crystal	symmetry	system	functional	remark	result
α-cristobalite SiO₂(101) surface with 4.9 single silanol groups per nm²	-	band of the Si-O stretch of OH bonded to Si (mixed with the bend of OH bonded to Si; motion of the slab's own bonds; the lower in wavenumber of 2 such; 3 modes per cell) at the reacting site before the step Sn-O-H* + HfCl4 → Sn-O-HfCl3* + HCl (earlier: SnCl4 binds at O-H and loses Cl as HCl, then H2O replaces the grafted group's Cl with OH, releasing HCl (three times)), 1.6 nm² supercell	DFT-PBEsol	such values missed their lab check in r2SCAN+rVV10	intensity-weighted band centre (harmonic) 899 1/cm
hafnia	Pca2₁	Sc–N defect pair (Sc_Hf–N_O), charge +3, at a 3-fold site of O, C1 symmetry, local vibrational mode: the 2nd highest of 2, an asymmetric O-N-O stretch	PBEsol at r2SCAN's lattice	its lab check passed, but had no case like this	harmonic vibrational frequency 922 1/cm
bare Ru(0001) surface	-	band of the wag of CH2 bonded to C and three Ru (2 modes per cell) at the reacting site after the step ZnEt* → Zn* + Et* (earlier: ZnEt2 dissociates at its bond to Et), 1.0 nm² supercell	rev-vdW-DF2	such values missed their lab check in r2SCAN+rVV10; the product may have lower forms	intensity-weighted band centre (harmonic) 1354 1/cm
β-Si₃N₄(0001) with 6.0 NH₂/nm² and 6.0 NH/nm²	-	band of the Si-N stretch of NH2 bonded to Ru and Si (mixed with the motion of the slab's own bonds; one mode per cell) at the reacting site after the step Ru(dmbd)(CO)3 → Ru(dmbd)(CO)2* + CO (dmbd = 2,3-dimethylbutadiene), 1.5 nm² supercell	DFT-PBEsol	such values missed their lab check in r2SCAN+rVV10; the product may have lower forms	harmonic frequency 742 1/cm